{"formula": "cubic HfO2(110)/GaSb(110) interface", "xc": "r2SCAN+rVV10", "work of separation [J/m²]": 0.97, "shortest distance across [Å]": 1.83, "interface dipole [eV]": -1.58}
{"formula": "film of Os on AlSb(001)", "xc": "r²SCAN", "interface energy [J/m²]": 1.45}